| Crystal | Symmetry | System | Theory | Remark | Result |
|---|---|---|---|---|---|
| Ru2Ir2CuAl3 | R-3m, No. 166 | - | HSE06 hybrid DFT | - | calculated band gap 0.00 eV |
| Ba2PrSbO6 | R-3, No. 148 | - | HSEsol | doubtful | calculated widest gap near the Fermi level 3.394 eV; calculated gap between filled and empty levels 3.394 eV |
| MnPt2Al | P4/mmm | - | DFT (PBEsol) | not the ground state; without LO-TO splitting | highest zone-center phonon frequency 350 cm-1 |
| ZnAl2Te4 | P-42m | Ga substituting for Zn, 1 in 4 | MS1 | - | net spin moment of the cell 0.926 μB; largest spin moment on one atom 0.204 μB |
| (11-20) AlBAs2 surface | R3m, No. 160 | 7.3 Å thin film | PET-MAD-S 1.6 (machine-learned potential) | - | surface energy 0.70 J/m2 |
| Y3RuO7 | C222_1, No. 20 | Lu_Y center (6-fold site), site fraction 1/12 | r2SCAN meta-GGA | not the ground state | substitution energy 0.32 eV |
| CrPtNi3 | C2/m | (100) surface, 19.0 Å film | DFT (PBEsol) | - | surface energy 2.39 J/m2 |
| CdGaSbTe | R3m, No. 160 | Al_Ga center, site fraction 1/7 | HSE12 | - | calculated widest gap near the Fermi level 1.138 eV; calculated gap between filled and empty levels 1.138 eV |
| BeAg2SnTe4 | I-42m | (100) surface, 12.1 Å film | DFT (PBEsol) | - | ionization energy 4.92 eV |
| Mg4Zn3O7 | R3m, No. 160 | Ag_Mg center (site 3 of 4), 8.33% Ag substitution | DFT-LDA | - | net spin moment of the cell 1 μB; largest spin moment on one atom 0.376 μB |
| (11-20) NiAs-type CoSb surface | P6_3/mmc, No. 194 | 7.6 Å thin film | HISS | - | density of states within about 0.4 eV of the Fermi level 0.400 states/eV per atom |
| InSb2Te4 | - | neutral Te_In center in a sheet, periodic cell with 28 atoms | WC | - | density of states within about 0.4 eV of the Fermi level 0.382 states/eV per atom |
| (010) AgIn2SbTe2 surface | Cmc2_1, No. 36 | 11.8 Å thin film | r2SCAN meta-GGA | - | surface energy 0.22 J/m2 |
| PtSSe | R-3m, No. 166 | - | r2SCAN+D3(BJ) | - | volume 20.2 Å³/atom |
| (10-10) Ti3ZnN surface | P6_3/mmc, No. 194 | 19.6 Å thin film | HSE06 hybrid DFT | - | calculated band gap 0.00 eV |
| BaSrLi2Bi2Te6 | Pm, No. 6 | - | MACE-MPA-0 (machine-learned potential) | - | bulk modulus 27 GPa |
| TiCrN2 | P-3m1 | V substituting for Cr (site 2 of 2), 1 in 12 | HSE06 hybrid DFT | not the ground state; doubtful | net spin moment of the cell 27.8 μB; largest spin moment on one atom 2.816 μB |
| Zn3RuOs2F18 | P3, No. 143 | - | SOGGA | - | volume 13.0 Å³/atom |
| Sn2Ge3SeTe4 | Cm, No. 8 | - | r2SCAN+rVV10 | - | calculated widest gap near the Fermi level 0.425 eV; calculated gap between filled and empty levels 0.425 eV |
| RuBr3 | P6_3/mcm, No. 193 | neutral Cu_i center, 24-atom supercell, Ru-rich conditions | r2SCAN+rVV10 | - | formation energy 0.07 eV |
| Zn4STe3 | R3m, No. 160 | - | MS-B86bl | - | calculated widest gap near the Fermi level 0.745 eV; calculated gap between filled and empty levels 0.745 eV |
| Ca3IrIn3Ge2 | P-62m, No. 189 | - | PET-OMAD-S (machine-learned potential) | - | formation energy -0.56 eV/atom |
| (11-20) CsSnSbBr6 surface | P312, No. 149 | 11.2 Å thin film | DFT (PBEsol) | - | ionization energy 6.30 eV |
| (100) Ga3NPSb surface | Imm2, No. 44 | 5.5 Å thin film | r2SCAN meta-GGA | - | density of states within about 0.2 eV of the Fermi level 0.156 states/eV per atom |
| ZrTiSe2Te2 | P2/m, No. 10 | ultrathin sheet, 2 layers thick | DFT-LDA | - | cleavage energy 0.27 J/m2 |
| In4N3P | P3m1 | Ga substituting for In (site 2 of 4), 1 in 16 | DFT (PBEsol) | - | substitution energy -0.25 eV |
| Ti2AgAl3 | C2/m, No. 12 | Au_Ag center, site fraction 1/6 | HSE06 hybrid DFT | - | substitution energy -0.89 eV |
| VPtGa | I4mm, No. 107 | neutral Va_Pt center, 27 atoms per supercell, pure elements as reference | r2SCAN+SOC | - | formation energy 1.92 eV |
| (11-20) Pd2NiGe4 surface | R-3m, No. 166 | 9.6 Å thin film | optPBE-vdW | - | work function 4.79 eV |
| AgCuHgGeS4 | I-4, No. 82 | As_S center, site fraction 1/16 | DFT (PBEsol) | - | substitution energy 1.13 eV |
| (010) Sr3InAlSi2 surface | Imm2, No. 44 | 7.2 Å thin film | HSE12s | - | calculated band gap 0.00 eV |
| Ge5Si2C | Cmm2 | - | optPBE-vdW | - | calculated band gap 0.00 eV |